Calculated properties

HSE06 with spin-orbit coupling where it matters, at 300 K predicts that ScAsTe (space group Pnma) has a HSE06 density-of-states hole mass m_dh of 0.97 m_0.
HSE06 with spin-orbit coupling where it matters, at 300 K predicts that orthorhombic Nd2S3 (remark: without spin-orbit coupling) has a HSE06 density-of-states hole mass m_dh of 1.98 m_0.